We ran DFT (LDA) on a rutile TiO2 supercell (12 formula units) containing 2 oxygen vacancies and 4 Al substituting for Ti (lowest arrangement found, stress-free, space group Pmma, the ideal rutile cell's axes a ≤ b, single domain at 0 K and fixed strain) (remark: the same calculation in r2SCAN+rVV10 missed its lab check; undoped rutile TiO2 comes out much too soft) and found that its effective dielectric constant along the c axis over a ±1 MV/cm field range is 42.1, its Pc(Ec = 1 MV/cm) − Pc(0) for a field along c is 3.64 μC/cm2 and its stored energy density U under an electric field of 1 MV/cm along c is 1.82 J/cm³.

We ran rev-vdW-DF2 on the reaction AlCl2F* → AlCl2* + F* on Al/Ir-terminated IrAl(110) (remark: the saddle is mainly another motion than the bond's breaking) and found that its stretched Al-F bond length in the TS geometry (bond breaking) is 3.95 Å, its imaginary frequency of the transition state (magnitude, rigid slab) is 20 cm⁻¹, its net QTAIM charge on the adsorbate in the transition state is -0.30 e and its ΔZPE‡ (forward) is -0.02 eV.

When a Ga dangling bond (backed by three N) near the interface of SiO2 on the polar faces of GaN (0.7 Å into the GaN from interface 1, the Ga face, (0001), of GaN against SiO2, total charge 0, reaction: Ga• + H2O → Ga-OH + H) is calculated with HSE06 + transition-state theory with a kT/h prefactor (remark: one path at one site in one model; the dangling bond's spin starts on another atom; the released atom ends up bonded, not free; more than one step, with one saddle converged; not checked against measurements), the log10(kf/s⁻¹) with zero-point energy correction at 125 °C is -8.9 and the log10(kf/s⁻¹) with zero-point energy correction at 400 °C is 0.2.

We ran B3LYP-D4/C-PCM on the aqueous cleavage of the Si-Ge bond of Si(GeH3)2(OH)-GeH3 (a cluster model of SiGe) by F⁻ (3 further explicit waters, etchant at 1 mol/L, associative path) (remark: this method missed its lab check; ωB97M-V's barriers for Ge and SiGe are far above those from measured etch rates) and found that its free energy difference at 25 °C between the two points that fix the ωB97M-V barrier (upper minus lower) is 61.7 kJ/mol.

When an O atom (bonded to 3 In; 2.86 Å from the defect) at an O vacancy (charge +2; the missing O was bonded to 3 In and 1 Ga; nearest metals In at 2.1 Å, In at 2.5 Å, In at 2.5 Å, Ga at 2.8 Å and Ga at 3.7 Å) in amorphous oxide with a metal composition of In:Ga:Zn = 3:2:1 is calculated with LAK on r2SCAN geometries (remark: such values missed their lab check; a learned potential made the glass), the nuclear quadrupole coupling constant C_Q of ¹⁷O is 5.49 MHz.

When an ordered monolayer of the sulfonic acid C10H5F17O3S (R-SO3H → RSO3* + ½ H2, R = 1H,1H,2H,2H-perfluorodecyl) on bare W(110) (3.54 molecules per nm², 1 per cell) is calculated with BEEF-vdW on rev-vdW-DF2 geometries (remark: this kind of calculation missed its lab check; such changes were mostly too negative), the coating-induced work function change is -1.05 eV.

When an In atom (bonded to 6 O; 3.99 Å from the defect) at an O vacancy (charge +2; the missing O was bonded to 3 In and 1 Ga; nearest metals In at 2.0 Å, In at 2.4 Å, In at 2.7 Å, Ga at 2.9 Å and In at 3.2 Å) in amorphous oxide with a metal composition of In:Ga:Zn = 4:2:3 is calculated with LAK on r2SCAN geometries (remark: such values missed their lab check, which had only other elements; a learned potential made the glass), the C_Q(¹¹⁵In) is -128 MHz.

When an O atom (bonded to 2 In and 1 Ga; 3.79 Å from the defect) at interstitial H (charge -1; as a hydroxyl; nearest metals Ga at 2.4 Å, Ga at 2.4 Å, In at 2.6 Å, In at 2.6 Å and Ga at 3.0 Å) in amorphous oxide with a metal composition of In:Ga:Zn = 1:3:2 is calculated with DFT (r2SCAN) (remark: not checked against measurements; a learned potential made the glass; it may ionize in a larger cell; metals trap two of the electrons, and in HSE06 such forms are almost never as stable as charge +1; without the cell's charged background, about 0.2 eV higher per unit of positive charge; with the core hole its sign may differ), the O 1s binding energy shift in the initial-state approximation, relative to the O mean in the pristine film is -0.60 eV and the initial-state chemical shift of the O 1s XPS binding energy from the same atom's defect-free value is -0.62 eV.

We ran HISS on a silicon divacancy in 4H-carborundum (space group P6_3mc) (on two quasi-cubic Si lattice sites, total spin moment 3 μB in the -1 charge state and 4 μB in the -2 charge state) (remark: the same atoms are lower as another defect; the spin is unsure; the pair isn't bound at some charges; such values missed their lab check) and found that its E_abs for electron photoemission to the conduction band from q = -2 (vertical) is 1.77 eV and its vertical emission energy for radiative hole capture at charge state -2 is 1.91 eV.

When SiH2Cl2 precursor or reactant on an unpassivated monoclinic ZrO2(-111) surface (0.75 intact molecules per nm²) is calculated with r2SCAN+rVV10 (remark: at best metastable, as a reacted form is lower in r2SCAN+rVV10), the E_def,surf is 1.28 eV, the adsorbate preparation energy is 2.89 eV, the interaction energy of the strained adsorbate and surface in the distortion/interaction analysis is -5.70 eV, the change in nonlocal dispersion energy on adsorption is -0.40 eV, the zero-point vibrational energy difference upon adsorption is 0.04 eV and the maximum harmonic frequency of the adsorbate is 2240 cm⁻¹.

When the gas-phase dissociative ionization e⁻ + Rh(NH2)(OAc)2 → Rh(NH2)(OAc) + OAc⁺ (rearranged) + 2 e⁻ is calculated with ωB97M-V//ωB97X-D3(BJ) (remark: not checked against measurements), the thermodynamic threshold (T = 0 K) is 10.75 eV.

When an oxygen vacancy in ferroelectric orthorhombic hafnium dioxide (charge -1, spin 1/2, on the O site with 4 Hf at a mean 2.18 Å, about C1 symmetry, nucleus: Hf with 6 O at 2.10 to 2.22 Å, 3.31 Å from the atom with the most spin) is calculated with hybrid DFT (HSE06) (remark: the electron may be partly the host's own), the atomic spin population (Voronoi partitioning) is 0.171 electrons, the net p-electron spin within the atom's projector augmented-wave sphere is 0.003 electrons and the integrated d spin density inside the atomic PAW sphere is 0.116 electrons.